First-principles data

an isolated pair of neutral Be and Ni atoms, lowest electronic state found, spin-unrestricted; scalar-relativistic PBE0 (remark: unlike r2SCAN's); net number of unpaired electrons at 0.25 Å: 0.00; net number of unpaired electrons at 0.3 Å: 0.00; net number of unpaired electrons at 0.35 Å: 0.00; net number of unpaired electrons at 0.4 Å: 0.00; net number of unpaired electrons at 0.45 Å: 0.00; net number of unpaired electrons at 0.5 Å: 0.00
the aqueous cleavage of the Sc-O bond of Sc(OH)F(H2O)-OSc(OH)2(H2O) (a cluster model of Sc2O3) by water, 3 further explicit waters, in pure water, hydrolysis; LC-ωPBE-D3(BJ)/SMD//B3LYP-D4 (remark: this method missed its lab check; the metal has fewer neighbors than in many solids, so may react far more easily than its film; the metal may hold too few waters; ωB97M-V's barriers on metals are below measured ones; forms with a further bridge, which can be much lower, were left out); free energy of activation ΔG_act (25 °C, max. rise from reactants or any prior minimum): 42.6 kJ/mol; log10 of the Eyring rate constant per bond (s⁻¹) in pure water at 25 °C: 5.3
amorphous In-Zn mixed oxide with a molar In-to-Zn ratio of 1:3, Zn atom (bonded to 3 O and 1 H; to 4 O without the defect; 1.66 Å from the defect) at an O vacancy holding one H (charge +1; as H on metal; the missing O was bonded to 1 In and 3 Zn; nearest metals Zn at 1.7 Å, In at 2.1 Å, Zn at 2.2 Å, Zn at 2.5 Å and Zn at 3.1 Å); LAK on r2SCAN geometries (remark: such values missed their lab check; a learned potential made the glass); zinc-67 quadrupolar coupling C_Q: 15.0 MHz
polar orthorhombic (Pca21) HfO2 with Sc on 3.12% of the cation sites and F on 1.56% of the anion sites, stress-free, one quasi-random Hf31ScO63F cell, single domain, axis 1 the long one and 3 along the polarization as counted from fluorite; DFT-LDA (remark: not checked against measurements); stiffness matrix element C11: 428 GPa; stiffness matrix element C22: 415 GPa; stiffness matrix element C33: 402 GPa; stiffness matrix element C23: 140 GPa; stiffness matrix element C13: 134 GPa; stiffness matrix element C12: 171 GPa